DFT results

DFT-r2SCAN gives an excess hydrogen atom in a-W36Si14N50 (in one cell, at the highest saddle of the easiest endless path, with nearby atoms Si 1.63, W 1.76, N 2.09 Å away) (remark: a learned potential made the glass) an imaginary vibrational frequency of H in the fixed host (lowest of three modes) of 479 cm⁻¹, a vibrational frequency of H in the fixed host (middle of three modes) of 1445 cm⁻¹ and a vibrational frequency of H in the fixed host (highest of three modes) of 1845 cm⁻¹.